Simulation summary

In3NaP2Te2 in No. 115 by DFT-PBEsol → CBM effective mass 0.08 m₀